Calculated properties

trigonal In₃Ca₉O₂ (space group P3̄m1) by r²SCAN → formation energy from the elements -1.22 eV/atom
monoclinic In₂RbAs₂ (space group C2/m) by r2SCAN+rVV10 → formation energy from the elements -0.42 eV/atom
Li2FeInO4 (space group I-4m2) by r2SCAN+U → formation energy from the elements -1.96 eV/atom
AgIn2AsS2 (space group I-4m2) by HSEsol → formation energy from the elements -0.46 eV/atom
cubic Fe₁₃Ge₃ (space group Pm3̄m) by OFR2 → formation energy from the elements -0.06 eV/atom
rhombohedral SnInTe (space group R3̄m) by r²SCAN → formation energy from the elements -0.31 eV/atom
orthorhombic Sc₄C₅ (space group Pbam) by r²SCAN → formation energy from the elements -0.55 eV/atom
hexagonal InTlMg (space group P6̄2m) by r²SCAN → formation energy from the elements 0.01 eV/atom
monoclinic Sr₂CoB₂O₆ (space group C2/m) by r2SCAN+U → formation energy from the elements -2.78 eV/atom
tetragonal In₂CuSe₄ (space group I4̄) by r2SCAN+rVV10 → formation energy from the elements -0.50 eV/atom
Mg4CdTe5 (space group P3m1) by r2SCAN+rVV10 → formation energy from the elements -0.93 eV/atom
monoclinic YRbAs₄O₁₂ (space group C2/c) by r2SCAN+rVV10 → formation energy from the elements -1.84 eV/atom